Computed values

formula	symmetry	case	method	result
enargite-type Cu₃PS₄	-	Sb incorporated on the S sublattice (Sb_{S}) (site 1 of 3), 1 in 16	r²SCAN	total spin moment per cell 1 μ_B; highest spin magnetic moment among all atomic sites 0.181 μ_B
ordered MnAs₀.₅Sb₀.₅	P6̄m2	(112̄0) face, 5.6 Å film	r²SCAN	magnetization M 1.90 μ_B/atom